| Formula | Space group | Case | Method | Remark | Result |
|---|---|---|---|---|---|
| WMo2SnS8 | P-6m2 | Br substituting for S (site 1 of 4), 1 in 24 | r²SCAN+D3(BJ)-ATM | - | theoretical HOMO-LUMO energy gap ΔE_HL 0.000 eV |
| Mo2CrS2Se4 | P3m1 | As substituting for Se (site 2 of 4), 1 in 16 | hybrid DFT (HSE06) | doubtful: the moment doesn't fit the electron count, so bands are partly filled on this k-mesh | theoretical HOMO-LUMO energy gap ΔE_HL 0.000 eV; total magnetic moment per cell 7.5 μ_B; maximum local spin moment 2.682 μ_B |
| Cr2S3Se | P3m1 | neutral Se-on-Cr antisite (next to 3 S and 3 Se), 24-atom cell | r²SCAN+rVV10 | doubtful: the moment doesn't fit the electron count, so bands are partly filled on this k-mesh | theoretical HOMO-LUMO energy gap ΔE_HL 0.000 eV |
| Sr3CaS4 | Cmmm | N substituting for S (next to 1 Ca and 5 Sr), 1 in 16 | DFT (PBEsol) | - | theoretical HOMO-LUMO energy gap ΔE_HL 0.280 eV |
| NbHfAlO6 | No. 102 | N dopant on an O site (N_O) (site 1 of 3), 8.33% N-doped | SOGGA | - | theoretical HOMO-LUMO energy gap ΔE_HL 0.751 eV |
| Ge7C | No. 44 | neutral C on the Ge site (C_Ge) (site 2 of 7), supercell of 32 atoms | r²SCAN+rVV10 | - | theoretical HOMO-LUMO energy gap ΔE_HL 0.000 eV |
| Ca2YAgSe4 | P2/m | P substituting for Se (next to 2 Ag, 3 Ca and 1 Y), 1 in 16 | DD-PBE0 | - | theoretical HOMO-LUMO energy gap ΔE_HL 0.000 eV |
| AlGa5As3Sb3 | No. 156 | neutral As on the Ga site (As_Ga) (site 3 of 5), supercell of 48 atoms | PBEsol+D3 | - | theoretical HOMO-LUMO energy gap ΔE_HL 0.000 eV |
| Ba3MnSn2O9 | P-3m1 | Bi substituting for Sn, 1 in 4 | WC | - | theoretical HOMO-LUMO energy gap ΔE_HL 0.000 eV |
| In6N3PAs2 | Cm | neutral In-on-As antisite (site 2 of 2), 36-atom cell | optB88-vdW | - | theoretical HOMO-LUMO energy gap ΔE_HL 0.000 eV |
| PbRbAs | No. 186 | neutral vacancy on the As sublattice (V_As), supercell of 24 atoms | hybrid DFT (HSE06) | - | theoretical HOMO-LUMO energy gap ΔE_HL 0.000 eV |
| Pb4S2SeTe | No. 5 | neutral Pb on the Te site (Pb_Te), supercell of 32 atoms | TM | - | theoretical HOMO-LUMO energy gap ΔE_HL 0.000 eV |
| CaSnO3 | R-3 | Re substituting for Sn, 1 in 8 | hybrid DFT (HSE06) | - | theoretical HOMO-LUMO energy gap ΔE_HL 2.474 eV; total magnetic moment per cell 3 μ_B; maximum local spin moment 2.589 μ_B |
| PtSn2TiSe8 | No. 156 | Ta dopant on a Sn site (Ta_Sn) (site 1 of 2), substituted fraction x = 1/6 | vdW-DF-cx | - | theoretical HOMO-LUMO energy gap ΔE_HL 0.000 eV |
| VCaRbCl6 | No. 149 | - | AM05 | - | theoretical HOMO-LUMO energy gap ΔE_HL 0.000 eV |
| ZrIn3Y3Te8 | No. 166 | neutral Zr on the In site (Zr_In), supercell of 30 atoms | HISS | - | theoretical HOMO-LUMO energy gap ΔE_HL 0.000 eV; total magnetic moment per cell 3 μ_B; maximum local spin moment 1.427 μ_B |